{"compound": "corundum (alumina)", "system": "Li_Al, total spin moment of 1 μB in the -1 charge state and 0 μB in the -2 charge state", "method": "DD-r2SCAN + one-dimensional multiphonon theory with HSE06 coupling", "remark": "from an extrapolated curve; near or past the s-wave limit, so it only shows fast capture; such values missed their lab check badly, and real capture can be far faster", "hole capture cross-section σp at room temperature via direct multiphonon emission, defect charge q = -2 before capture [cm²]": 7.4e-15}